{"compound": "In-Ga-Zn oxide (amorphous, 2:1:2 metal atomic ratio)", "system": "O atom (neighbours Zn at 1.97 Å (which has 4 O), In at 2.05 Å (4 O), In at 2.17 Å (6 O), Zn at 2.44 Å (5 O); 2.22 Å from the defect) at an O vacancy (charge +2; the missing O was bonded to 2 In, 1 Ga and 1 Zn; nearest metals Zn at 2.0 Å, Ga at 2.5 Å, In at 2.6 Å, In at 2.7 Å and Ga at 2.8 Å), broadened by 1 eV, energy scale aligned to the experimental peak of ZnO", "method": "r²SCAN with half a core hole", "remark": "such values missed their lab check; a learned potential made the glass", "O K-edge XANES onset energy at σ = 0.25 Mb [eV]": 530.94, "center of gravity of the O K-edge absorption from 528 to 548 eV [eV]": 538.18, "energy of the absorption maximum in the single-peaked O K-edge spectrum [eV]": 535.2}
{"compound": "In-Ga-Zn oxide (amorphous, 2:3:1 metal atomic ratio)", "system": "O atom (neighbours Ga at 1.88 Å (which has 5 O), Ga at 1.97 Å (5 O), In at 2.14 Å (6 O), In at 2.26 Å (6 O)), non-defective cell, melt-quench realization 3, spectrum broadened by 1 eV, photon energies calibrated using the experimental ZnO peak", "method": "LAK with a full core hole on r²SCAN geometries", "remark": "such values missed their lab check; a learned potential made the glass", "O K-edge XANES onset energy at σ = 0.25 Mb [eV]": 532.53, "center of gravity of the O K-edge absorption from 528 to 548 eV [eV]": 539.21, "position of the 1st of 3 absorption peaks at the O K edge [eV]": 534.1, "energy position of oxygen K-edge XANES peak 2 of 3 [eV]": 537.5, "E_peak (O K-edge absorption, peak 3 of 3) [eV]": 542.0}
{"compound": "amorphous Ga-Zn oxide (Ga:Zn = 5:1)", "system": "O atom (neighbours Ga at 1.89 Å (which has 6 O), Ga at 1.89 Å (4 O), Ga at 1.94 Å (4 O)), defect-free, quenched sample 6, 1 eV broadening, energy scale calibrated to ZnO's measured peak", "method": "r²SCAN with a full core hole", "remark": "such values missed their lab check; a learned potential made the glass", "O K-edge XANES onset energy at σ = 0.25 Mb [eV]": 532.40, "center of gravity of the O K-edge absorption from 528 to 548 eV [eV]": 538.99, "position of the 1st of 3 absorption peaks at the O K edge [eV]": 535.5, "energy position of oxygen K-edge XANES peak 2 of 3 [eV]": 542.5, "E_peak (O K-edge absorption, peak 3 of 3) [eV]": 546.9}
{"compound": "amorphous oxide of In and Ga in the atomic ratio 2:1", "system": "O atom (neighbours In at 2.08 Å (which has 6 O), In at 2.11 Å (6 O), In at 2.14 Å (5 O), In at 2.32 Å (6 O)), non-defective cell, melt-quench realization 2, spectrum broadened by 1 eV, photon energies calibrated using the experimental ZnO peak", "method": "r²SCAN with half a core hole", "remark": "such values missed their lab check; a learned potential made the glass", "O K-edge XANES onset energy at σ = 0.25 Mb [eV]": 531.76, "center of gravity of the O K-edge absorption from 528 to 548 eV [eV]": 538.76, "position of the 1st of 3 absorption peaks at the O K edge [eV]": 533.3, "energy position of oxygen K-edge XANES peak 2 of 3 [eV]": 535.8, "E_peak (O K-edge absorption, peak 3 of 3) [eV]": 539.9}